{"compound": "AuPb", "space_group": "P63/mmc", "method": "r²SCAN+SOC", "electronic DOS in a window of about ±0.2 eV centered on the Fermi energy [states/eV per atom]": 0.342, "mean Fermi velocity ⟨vF⟩ [10⁵ m/s]": 10.43}
{"compound": "TiPd2NiGe2", "space_group": "P-4m2", "method": "AM05", "electronic DOS in a window of about ±0.2 eV centered on the Fermi energy [states/eV per atom]": 1.101}
{"compound": "PdO2F", "space_group": "C2221", "system": "-3% biaxial strain in the (010) plane", "method": "DFT-LDA", "electronic DOS in a window of about ±0.2 eV centered on the Fermi energy [states/eV per atom]": 0.474}
{"compound": "TaCu", "space_group": "P4/nmm", "method": "r²SCAN", "electronic DOS in a window of about ±0.2 eV centered on the Fermi energy [states/eV per atom]": 0.732, "mean Fermi velocity ⟨vF⟩ [10⁵ m/s]": 4.663, "modulus of rigidity (Hill average) [GPa]": 42.91, "E_VRH [GPa]": 119.5, "VRH Poisson's ratio": 0.393, "polycrystalline longitudinal elastic wave velocity vl [km s⁻¹]": 4.229}
{"compound": "FeCo5", "space_group": "Cmmm", "method": "GGA-PBEsol", "electronic DOS in a window of about ±0.2 eV centered on the Fermi energy [states/eV per atom]": 0.990, "spin polarization around the Fermi energy [%]": -65.30, "modulus of rigidity (Hill average) [GPa]": 103.8, "E_VRH [GPa]": 271.6, "largest local magnetic moment (spin contribution) [μ_B]": 2.591, "VRH Poisson's ratio": 0.308}
{"compound": "VAu7", "space_group": "I4/mmm", "system": "on the lattice of VPd7", "method": "WC", "electronic DOS in a window of about ±0.2 eV centered on the Fermi energy [states/eV per atom]": 0.541, "spin polarization around the Fermi energy [%]": 48.75, "largest local magnetic moment (spin contribution) [μ_B]": 2.086}
{"compound": "TaMnCo6", "space_group": "P4/mmm", "system": "on the lattice of TaMnRh6", "method": "GGA-PBEsol", "electronic DOS in a window of about ±0.2 eV centered on the Fermi energy [states/eV per atom]": 1.439, "spin polarization around the Fermi energy [%]": -71.84, "largest local magnetic moment (spin contribution) [μ_B]": 3.437}
{"compound": "HfNb3Si2Ge2", "space_group": "Pm", "system": "+2.4% shear strain between [001] and [010]", "method": "LAK", "electronic DOS in a window of about ±0.2 eV centered on the Fermi energy [states/eV per atom]": 0.501}
{"compound": "YbPt", "space_group": "Pm-3m", "system": "+2.4% biaxial strain in the (111) plane, other dimensions held", "method": "r²SCAN+rVV10", "electronic DOS in a window of about ±0.2 eV centered on the Fermi energy [states/eV per atom]": 0.245, "mean Fermi velocity ⟨vF⟩ [10⁵ m/s]": 3.107, "energy relative to the unstrained structure [meV per atom]": 15.28, "mean biaxial stress (tension positive) [GPa]": 4.839}
{"compound": "BaCaIrZn6", "space_group": "P3m1", "method": "r²SCAN+SOC", "electronic DOS in a window of about ±0.2 eV centered on the Fermi energy [states/eV per atom]": 0.405}
{"compound": "LaNiSn2", "space_group": "Cmcm", "method": "TASK", "electronic DOS in a window of about ±0.2 eV centered on the Fermi energy [states/eV per atom]": 0.401}
{"compound": "SrMnNiAs2", "space_group": "I-4m2", "method": "PBEsol+SOC", "electronic DOS in a window of about ±0.2 eV centered on the Fermi energy [states/eV per atom]": 0.610, "largest local magnetic moment (spin contribution) [μ_B]": 2.875, "highest atom-resolved orbital moment mL in absolute value [μ_B]": 0.012}
{"compound": "HfZrCo2Pd2Zn2", "space_group": "P-4m2", "method": "HISS", "electronic DOS in a window of about ±0.2 eV centered on the Fermi energy [states/eV per atom]": 0.414}
{"compound": "CsRbIrCl4Br2", "space_group": "I-4m2", "system": "+1.2% biaxial strain in the (001) plane", "method": "r²SCAN", "electronic DOS in a window of about ±0.2 eV centered on the Fermi energy [states/eV per atom]": 0.613, "spin polarization around the Fermi energy [%]": -94.23, "largest local magnetic moment (spin contribution) [μ_B]": 0.562, "energy relative to the unstrained structure [meV per atom]": 0.295, "mean biaxial stress (tension positive) [GPa]": 0.196}
{"compound": "α-tungsten monocarbide", "system": "+2.4% uniaxial strain along [1-100]", "method": "DFT-LDA", "electronic DOS in a window of about ±0.2 eV centered on the Fermi energy [states/eV per atom]": 0.154, "mean Fermi velocity ⟨vF⟩ [10⁵ m/s]": 5.408, "energy relative to the unstrained structure [meV per atom]": 11.11, "uniaxial stress (tension positive) [GPa]": 14.91}
{"compound": "TlPdF3", "space_group": "Pm-3m", "method": "HSE", "electronic DOS in a window of about ±0.2 eV centered on the Fermi energy [states/eV per atom]": 0.239, "elastic stiffness coefficient c11 [GPa]": 71.77, "elastic stiffness coefficient c12 [GPa]": 80.09, "elastic stiffness coefficient c44 [GPa]": 17.00}
{"compound": "Nb2TaN3", "space_group": "I4/mmm", "system": "on the lattice of Nb2VN3", "method": "LAK", "electronic DOS in a window of about ±0.2 eV centered on the Fermi energy [states/eV per atom]": 0.384}
{"compound": "La2Rh3Al", "space_group": "R-3m", "method": "r²SCAN", "electronic DOS in a window of about ±0.2 eV centered on the Fermi energy [states/eV per atom]": 0.371, "modulus of rigidity (Hill average) [GPa]": 41.99, "E_VRH [GPa]": 112.5, "elastic stiffness coefficient c11 [GPa]": 186.7, "elastic stiffness coefficient c12 [GPa]": 54.32, "elastic stiffness coefficient c13 [GPa]": 88.30}
{"compound": "BaSn", "space_group": "P63/mmc", "method": "SCAN", "remark": "doubtful", "electronic DOS in a window of about ±0.2 eV centered on the Fermi energy [states/eV per atom]": 1.004, "mean Fermi velocity ⟨vF⟩ [10⁵ m/s]": 4.336}
{"compound": "1T-vanadium(IV) telluride", "system": "+0.5% uniaxial strain along [0001]", "method": "rev-vdW-DF2", "electronic DOS in a window of about ±0.2 eV centered on the Fermi energy [states/eV per atom]": 0.737, "mean Fermi velocity ⟨vF⟩ [10⁵ m/s]": 2.875, "spin polarization around the Fermi energy [%]": 5.39, "largest local magnetic moment (spin contribution) [μ_B]": 0.782, "M_orb for the most magnetic atomic species [μ_B]": -0.010, "energy relative to the unstrained structure [meV per atom]": 0.045}
{"compound": "Ga5N4P", "space_group": "I-4m2", "system": "-0.5% biaxial strain in the (001) plane", "method": "GGA-PBEsol", "electronic DOS in a window of about ±0.2 eV centered on the Fermi energy [states/eV per atom]": 0.052, "energy relative to the unstrained structure [meV per atom]": 0.425, "mean biaxial stress (tension positive) [GPa]": -1.030}
{"compound": "Nb2VAu2", "space_group": "I4/mmm", "method": "MS-PBEl", "electronic DOS in a window of about ±0.2 eV centered on the Fermi energy [states/eV per atom]": 0.720}
{"compound": "WNi4Al", "space_group": "F-43m", "method": "HSE", "electronic DOS in a window of about ±0.2 eV centered on the Fermi energy [states/eV per atom]": 0.542, "spin polarization around the Fermi energy [%]": 50.01}
{"compound": "eta2-AlCu", "space_group": "C2/m", "system": "+2.25% biaxial strain in the (001) plane, other dimensions held", "method": "BLYP", "electronic DOS in a window of about ±0.2 eV centered on the Fermi energy [states/eV per atom]": 0.229, "energy relative to the unstrained structure [meV per atom]": 10.57, "mean biaxial stress (tension positive) [GPa]": 4.803}